Computed values

Q: What does Stillinger-Weber (force field) give for Zn8S4Se3Te (space group P3m1)?
A: The shear modulus (Hill average) is 33.84 GPa, the Young's modulus (Hill average) is 90.30 GPa, the elastic constant C11 is 148.9 GPa, the elastic constant C12 is 74.11 GPa, the elastic constant C13 is 61.44 GPa and the elastic constant C33 is 130.2 GPa.

Q: What does DFT-LDA give for GeTiO3 (space group Pm-3m)?
A: The shear modulus (Hill average) is 93.35 GPa, the Young's modulus (Hill average) is 244.0 GPa, the elastic constant C11 is 373.2 GPa, the elastic constant C12 is 129.7 GPa and the elastic constant C44 is 78.06 GPa.

When Mg (A3, P63/mmc) is measured, the Poisson's ratio is 0.291 (298 K). When Mg (P63/mmc) is measured, the longitudinal speed of sound is 5.74 km/s (ultrasonic) and the transverse speed of sound is 3050 m/s, or 3.05 km/s (mean value). When Mg (hcp, P63/mmc) is measured, the shear modulus is 17 GPa. When Mg (hexagonal, P63/mmc) is measured, the Young's modulus is 45 GPa. When Mg (phase not stated) is measured, the Debye temperature is 400 K (limit as T approaches 0 K).
Task: estimate the SevenNet-l3i5 (machine-learned potential) result for fcc Mg.
Answer: shear modulus (Hill average) 9.10 GPa, Young's modulus (Hill average) 25.16 GPa, Poisson's ratio (Hill average) 0.383, longitudinal speed of sound in a polycrystal 5.220 km/s, transverse speed of sound in a polycrystal 2.277 km/s and elastic Debye temperature 269.2 K

Task: estimate the MACE-MPA-0 (machine-learned potential) result for orthorhombic Fe2Pt3PdNi2 (space group Pmm2).
Answer: shear modulus (Hill average) 89.59 GPa, Young's modulus (Hill average) 236.0 GPa, Poisson's ratio (Hill average) 0.317, longitudinal speed of sound in a polycrystal 4.916 km/s, transverse speed of sound in a polycrystal 2.543 km/s and elastic Debye temperature 353.4 K

Task: estimate the GGA-PBEsol result for trigonal Ce2ZrS6 (space group P-3m1).
Answer: shear modulus (Hill average) 24.71 GPa, Young's modulus (Hill average) 67.93 GPa, elastic constant C11 136.4 GPa, elastic constant C12 69.81 GPa, elastic constant C13 80.16 GPa and elastic constant C33 93.56 GPa

Q: What does MACE-MPA-0 (machine-learned potential) give for tetragonal ordered GaP0.8Sb0.2 (space group I-4)?
A: The shear modulus (Hill average) is 42.26 GPa, the Young's modulus (Hill average) is 106.6 GPa, the elastic constant C11 is 122.5 GPa, the elastic constant C12 is 46.46 GPa, the elastic constant C13 is 53.44 GPa and the elastic constant C33 is 118.8 GPa.

Task: estimate the PET-MAD-S 1.6 (machine-learned potential) result for tetragonal WRh (space group P4/mmm).
Answer: shear modulus (Hill average) 118.9 GPa, Young's modulus (Hill average) 312.3 GPa, elastic constant C11 559.5 GPa, elastic constant C12 84.31 GPa, elastic constant C13 204.4 GPa and elastic constant C33 412.4 GPa

Q: What does rev-vdW-DF2 give for LaPb3 (space group Pm-3m) (on the lattice of LaSn3)?
A: The shear modulus (Hill average) is 24.52 GPa, the Young's modulus (Hill average) is 65.46 GPa, the elastic constant C11 is 85.02 GPa, the elastic constant C12 is 56.43 GPa, the elastic constant C44 is 35.20 GPa and the Poisson's ratio (Hill average) is 0.335.

Task: estimate the PET-OMat-S (machine-learned potential) result for CoNiAl3 (space group R3m).
Answer: shear modulus (Hill average) 51.62 GPa, Young's modulus (Hill average) 133.7 GPa, elastic constant C11 165.3 GPa, elastic constant C12 87.15 GPa, elastic constant C13 70.63 GPa and elastic constant C33 192.2 GPa

Task: estimate the PET-OMAD-S (machine-learned potential) result for Hg6S3Te2Se (space group P31m).
Answer: shear modulus (Hill average) 12.27 GPa, Young's modulus (Hill average) 33.95 GPa, elastic constant C11 65.21 GPa, elastic constant C12 41.32 GPa, elastic constant C13 35.25 GPa and elastic constant C33 81.08 GPa

Q: What does PET-OMat-S (machine-learned potential) give for trigonal TiNb2N3 (space group P-3m1)?
A: The shear modulus (Hill average) is 110.3 GPa, the Young's modulus (Hill average) is 291.7 GPa, the elastic constant C11 is 415.7 GPa, the elastic constant C12 is 162.7 GPa, the elastic constant C13 is 235.1 GPa and the elastic constant C33 is 371.1 GPa.

Measurements on unstrained Sc3AlN (cubic, Pm-3m) find a Young's modulus of 249 GPa.
Q: What does MACE-MPA-0 (machine-learned potential) give for perovskite Sc3AlN (on the lattice of Sc3InN)?
A: The shear modulus (Hill average) is 72.48 GPa, the Young's modulus (Hill average) is 170.0 GPa, the elastic constant C11 is 158.4 GPa, the elastic constant C12 is 50.73 GPa, the elastic constant C44 is 88.45 GPa and the Poisson's ratio (Hill average) is 0.173.